Simulation summary

compound	space group	method	avg. NN distance at the Sc site (3 neighbors) [Å]
monoclinic B2N3Sc	C2/m	rev-vdW-DF2	2.227